First-principles data

| crystal | case | method | remark | result |
|---|---|---|---|---|
| the gas-phase oxidative addition Ir(Me-amd)(CO) + H2O → IrH(Me-amd)(OH)(CO) | Me-amd: N,N'-dimethylacetamidinate | ωB97X-D3(BJ) | - | separation in the product of the oxygen and hydrogen atoms whose bond was cleaved 3.00 Å; Mayer bond order of the broken O-H bond in the product 0.03; distance between the newly bonded Ir and O atoms in the product 1.96 Å; Mayer bond order of the new Ir-O bond in the product 0.91; distance between the newly bonded Ir and H atoms in the product 1.54 Å; Mayer bond order of the new Ir-H bond in the product 0.95 |
| oxidative addition Co(CO)3(g) + CH3OH(g) → CoH(CH3O)(CO)3(g) | - | ωB97X-D3(BJ) | the path may end in a higher isomer of the product | separation in the product of the oxygen and hydrogen atoms whose bond was cleaved 3.30 Å; Mayer bond order of the broken O-H bond in the product 0.04; distance between the newly bonded Co and O atoms in the product 1.84 Å; Mayer bond order of the new Co-O bond in the product 0.87; distance between the newly bonded Co and H atoms in the product 1.50 Å; Mayer bond order of the new Co-H bond in the product 0.77 |
| the gas-phase abstraction Ni(tmeda)Cl2 + OH → Ni(CH3N(CH2)CH2CH2N(CH3)CH3)Cl2 + H2O | tmeda: tetramethylethylenediamine | ωB97X-D3(BJ) | - | length of the new oxygen–hydrogen bond in the second reaction product 0.96 Å; second-product Mayer bond order for the newly created O–H bond 1.00; partial atomic charge of oxygen in the second product (Hirshfeld method) -0.33 e |
| reactant complex for gas-phase oxidative addition of H2O to IrCl3 to give IrH(OH)Cl3 | total spin 1 | ωB97X-D3(BJ) | - | d(O–H) for the bond broken by the reaction 0.97 Å; Mayer bond order (MBO) of the O–H bond cleaved during the reaction 0.94; iridium–oxygen distance for the bond that the reaction forms 2.09 Å; MBO(Ir–O) for the bond formed during the reaction 0.42; iridium–hydrogen distance for the bond that the reaction forms 2.65 Å; MBO(Ir–H) for the bond formed during the reaction 0.00 |